Q: What does PBE0-D3(BJ)//ωB97X-D3(BJ) give for gaseous AlH2(OH) (name: dihydrido(hydroxo)aluminium) (remark: not checked against measurements; the ion is at best metastable)?
A: The adiabatic electron affinity is 0.18 eV and the anion vertical detachment energy is 0.88 eV.

Task: estimate the ωB97M-V//ωB97X-D3(BJ) result for gaseous c-C4H6F2 (name: 1,1-difluorocyclobutane).
Answer: change in the cation's energy on relaxing from the neutral's geometry -1.12 eV

Q: What does DFT-PBEsol give for polar orthorhombic (Pca21) ZrO$_{2}$ with Cr on 6.25% of the cation sites and compensating vacancies on 1.56% of the O sites (fully relaxed, one Zr$_{30}$Cr$_{2}$O$_{63}$ SQS, uniform switching through the tetragonal P4_2/nmc structure) (remark: not checked against measurements)?
A: The switching barrier is 64.1 meV per formula unit, the energy of the reversed state relative to the start, with the dopants left in place is 28.1 meV per formula unit and the spontaneous polarization (half the charge switched along c) is 47.5 μC/cm².

Task: estimate the ωB97M-V//ωB97X-D3(BJ) result for gaseous InMe(acac) (name: (acetylacetonato)(methyl)indium).
Answer: In 5s share of the orbital emptied by vertical ionization 33 %, In 5p share of the orbital emptied by vertical ionization 29 %, C 2p share of the orbital emptied by vertical ionization 19 %, O 2p share of the orbital emptied by vertical ionization 7 %, share of the orbital emptied by vertical ionization that lies outside the free atoms' occupied shells 6 % and root-mean-square radius of the orbital emptied by vertical ionization 2.0 Å

Task: estimate the transition-state theory on rev-vdW-DF2//r²SCAN+rVV10 result for the reaction AlMe3 → C3H8Al* + H* (by C-H scission; AlMe3 = trimethylaluminium) at a full inhibitor layer of butanethiol (bound by BuSH → C4H9S* + ½ H2; 5.7 per nm²) on bare Ru(0001) (1.57 nm² cell, gas at 10 Pa) (remark: not checked against measurements; a higher saddle may lie on the way; from a constrained structure, not a true saddle; other bonds change too; the inhibitors move aside, over an unknown barrier; the top may be a constrained point on the way into the layer; with estimated vibrations).
Answer: log10 of the net rate per site in s⁻¹, ignoring competing reactions (150 °C) -30.0, log10 of the net rate per site in s⁻¹, ignoring competing reactions (250 °C) -24.5 and log10 of the net rate per site in s⁻¹, ignoring competing reactions (350 °C) -20.7

Task: estimate the transition-state theory with Eckart tunneling on ωB97M-V//ωB97X-D3(BJ) result for the metathesis reaction WCl$_{6}$ + Al(CH$_{3}$)$_{3}$ → W(CH$_{3}$)Cl$_{5}$ + Al(CH$_{3}$)$_{2}$Cl in the gas phase (remark: not checked against measurements).
Answer: log10 of the reaction probability per collision (100 °C, high-pressure limit) -14.4, log10 of the reaction probability per collision (200 °C, high-pressure limit) -12.5, log10 of the reaction probability per collision (300 °C, high-pressure limit) -11.3 and log10 of the reaction probability per collision (400 °C, high-pressure limit) -10.4

Task: estimate the ωB97M-V/SMD//B3LYP-D4 result for the aqueous silicon nitride etch step in which water breaks the Si-N bond of the model cluster Si(NH$_{2}$)$_{2}$(OH)-NHSiH$_{3}$ with the help of F⁻ (explicit solvation by 3 further H2O, 1 mol dm⁻³ etchant, by an associative mechanism) (remark: this method missed its lab check; ωB97M-V's Si-N barriers are far below those from measured etch rates).
Answer: Gibbs energy barrier at 25 °C (largest rise from the reactants or any minimum reached first) 75.6 kJ/mol, log10 of the Eyring rate per bond in s⁻¹ (25 °C, 1 mol/L of etchant) -0.5 and log10 of the second-order Eyring rate constant per bond in L mol⁻¹ s⁻¹ (25 °C, dilute limit) -0.5

Task: estimate the r²SCAN+rVV10 result for a free-standing (101) film of 8 cation layers cut from polar orthorhombic (Pca21) Hf0.5Zr0.5O2 (polar axis c, Hf and Zr in alternate planes, with 1 H2O taken up on each face and 1 × (H⁺ taken off on the positive face and H⁺ added on the negative face) per 37 Å² cell) (remark: not checked against measurements).
Answer: mean bond length in cation layer 7 (counted from the polarization's positive face) 2.144 Å and mean bond length in cation layer 8 (counted from the polarization's positive face) 2.098 Å